Calculations on gaseous ZrCl3⁺ (singlet, cation of: zirconium trichloride) with ωB97X-D3(BJ) yield a Hirshfeld partial charge on zirconium of 1.05 e and a partial charge per Cl atom (Hirshfeld) of -0.02 e.
Calculations on the reaction SiH(NMe2)3 → Si(NMe2)3* + H* (SiH(NMe2)3 = tris(dimethylamino)silane) at a full inhibitor layer of aniline (bound by aniline → C6H6N* + ½ H2; 1.9 per nm²) on bare Ru(0001) slab (1.57 nm² cell) with rev-vdW-DF2//r2SCAN+rVV10 (remark: not checked against measurements) yield an adsorbed-product state energy with respect to the isolated reactants of -0.77 eV.
With PBEsol + SOC + Boltzmann transport, we obtain for bcc W(110) surface with one N adatom per surface cell (114 Å² surface cell) (remark: the same calculation in r2SCAN missed its lab check) a complement of the specularity parameter, 1 - p (0 for specular scattering) of 0.376, a surface-scattering contribution to the resistivity–thickness product per surface, thick-film limit, averaged over current directions of 5.92 μΩ cm nm, a dρ/d(1/t) per surface in the thick-film limit, J ∥ [001] of 6.76 μΩ cm nm, a dρ/d(1/t) per surface in the thick-film limit, J ∥ [1-10] of 5.09 μΩ cm nm, a σd (diffuse scattering, per defect) of 35.1 Å² and a Δ(ρd) at 1 defect/nm², relative to the clean surface of 5.53 μΩ cm nm.
Calculations on the gas-phase reaction SiMe3(OMe) + H2O → SiMe3(OH) + MeOH with transition-state theory on r2SCAN-D4//PBE0-D3(BJ) (remark: not checked against measurements; the barrier from the reactants' complex may be much higher) yield a lg(k′/s⁻¹) at 200 °C and 100 Pa coreactant partial pressure, pseudo-first-order of -10.9, a lg(k′/s⁻¹) at 300 °C and 100 Pa coreactant partial pressure, pseudo-first-order of -8.7 and a lg(k′/s⁻¹) at 400 °C and 100 Pa coreactant partial pressure, pseudo-first-order of -7.1.
With B3LYP-D4/C-PCM with no outer waters, we obtain for aqueous [MoO3(C2H3O2)(OH)]²⁻ (distorted trigonal bipyramidal, singlet, ligand bound by 1 carboxyl O; ligand, in any protonation state: acetate) a highest harmonic vibrational frequency of 3702 cm^-1.
With PBEsol at r2SCAN's lattice, we obtain for N_O–Y_Hf in monoclinic hafnium(IV) oxide (P21/c, monoclinic) (charge +4, at a 3-fold site of O, C1 symmetry, local vibrational mode: the 2nd highest of 3, mainly a stretch of O-N) (remark: its lab check passed, but had no case like this) a harmonic frequency of 1158 cm^-1.
With dielectric-dependent r2SCAN hybrid on r2SCAN geometries, we obtain for interstitial copper at the 30° Shockley partial with an gallium core in cubic gallium monoarsenide (GaAs) (F-43m, cubic) (Burgers vector 1/6⟨112⟩, line along ⟨110⟩, glide plane (111), core structure: glide set, with its core atoms paired along the line, one defect per 16.0 Å of line) (remark: the same calculation in r2SCAN missed its lab check in Si; includes the potential of a charged line, which depends on the cell) a defect–dislocation binding energy for q = +1, positive for attraction of 0.65 eV.
With ωB97X-D3(BJ), we obtain for the gas-phase oxidative addition RhCl(CO) + H2 → RhH2Cl(CO) (remark: spin-contaminated) a singlet TS entropy relative to isolated reactants (T = 298 K, p = 1 bar) of -44.0 J/(mol K) and a ΔZPE‡ (singlet, relative to separated reactants) of 0.9 kJ/mol.
Calculations on Sb_Si–V_Si in c-elemental silicon (net spin 1 μB at charge 0 and 0 μB at charge -1, in a metastable form at charge 0) with HISS (remark: the spin is unsure; may be a broken-symmetry spin state; it has rearranged away from the named sites; a lower electronic state was found; one vibration describes it poorly; the carrier changes its orbital on the way; such barriers missed their lab check, and real ones can be far lower) yield a classical electron capture barrier at charge 0 from the configuration coordinate diagram of 0.26 eV and an electron capture barrier from Marcus theory (initial charge state 0) of 0.06 eV.
With r2SCAN with HSE06 band edges, we obtain for Ru_i in ζ-diniobium pentoxide (remark: a lower state may be missing; an unsure finite-size correction; a charge may not be stable) a zero-phonon line (ZPL) for electron capture at q = +4 of 2.12 eV, a reorganisation energy λ for electron capture by a centre of charge +4 of 0.70 eV, an average phonon energy ⟨ħω⟩ for electron trapping at a defect of charge +4 of 69 meV, a Huang–Rhys factor S (lower bound, electron capture, q = +4) of 10.1, a classical energy barrier to non-radiative electron capture by the defect in charge state +4 of 0.72 eV and an emission bandwidth at room temperature for electron capture by a center of charge +4 of 0.56 eV.
Calculations on a metal with a share of the trapped electrons at interstitial H (charge -1; with two electrons trapped on metals) in amorphous In-Zn oxide (In:Zn = 5:1) with LAK on r2SCAN geometries (remark: such values missed their lab check, which had only other elements; a learned potential made the glass; most sites may ionize in a larger cell; most sites include a lasting rearrangement of the glass; most sites are probably less stable than at charge +1) yield an absolute value of C_Q(¹¹⁵In), averaged over 13 In-occupied sites of 260 MHz, a ¹¹⁵In C_Q magnitude (min. of 13 In sites) of 122 MHz, a largest absolute ¹¹⁵In quadrupole coupling constant C_Q among 13 sites where the atom is In of 422 MHz, a 1σ scatter of absolute ¹¹⁵In C_Q values over 13 sites occupied by In of 86 MHz, an average magnitude of C_Q = e²qQ/h for ¹¹⁵In over the 4 sites with In–O coordination number 3 of 324 MHz and an average magnitude of C_Q = e²qQ/h for ¹¹⁵In over the 3 sites with In–O coordination number 4 of 212 MHz.
With r2SCAN+rVV10, we obtain for one Re atom on free-standing pristine monolayer 1H-MoS2 (where it lands) (remark: this method missed its lab check) a magnitude of z relative to the sheet midplane of 2.79 angstrom.
Calculations on dissociation of adsorbed NH3 into NH2* and H* on Si-terminated NiSi2(111) with r2SCAN+rVV10//rev-vdW-DF2 (remark: not checked against measurements) yield a ΔrE for separately adsorbed species of -0.36 eV.
With transition-state theory on rev-vdW-DF2//r2SCAN+rVV10, we obtain for the reaction MoCl5 → MoCl4* + Cl* at a full inhibitor layer of methanesulfonic acid (bound by MeSO3H + OH* → CH3SO3* + H2O; 3.6 per nm²) on amorphous Al2O3 with 7.2 OH per nm² (1.11 nm² cell, gas at 10 Pa) (remark: not checked against measurements; a surface atom is drawn up, over an unknown barrier; one patch of a glass that a learned potential made; the product can fall back, so it assumes a further step that takes 1 s; the slab has a lower form; with estimated vibrations) a log10 of the net rate per site in s⁻¹ at 250 °C, ignoring competing reactions of -21.0, a log10 of the net rate per site in s⁻¹ at 400 °C, ignoring competing reactions of -16.9 and a log10 of the net rate per site in s⁻¹ at 550 °C, ignoring competing reactions of -15.0.
Calculations on wurtzite AlN with Sc on 25% of the cation sites, with the dopants filling whole columns along c (stress-free, Al36Sc12N48 cell) with r2SCAN+rVV10 yield a volume per cation of 22.44 Å3, a c/a ratio of 1.553 and a mean u parameter of 0.3909.
With LC-ωPBE-D3(BJ)/SMD//B3LYP-D4, we obtain for the aqueous cleavage of the Si-N bond of Si(NH2)3-N(SiH3)2 (a cluster model of silicon nitride) by HF2⁻ (3 further explicit waters, etchant at 1 mol/L, associative path) (remark: this method missed its lab check; probably overstates the barrier, as another protonated group would leave first; ωB97M-V's Si-N barriers are far below those from measured etch rates) an effective activation Gibbs energy at 25 °C (maximum rise above the lowest preceding minimum, reactants included) of 93.4 kJ/mol and a log10(k_Eyring/s⁻¹) per bond at 25 °C with 1 mol/L etchant of -3.6.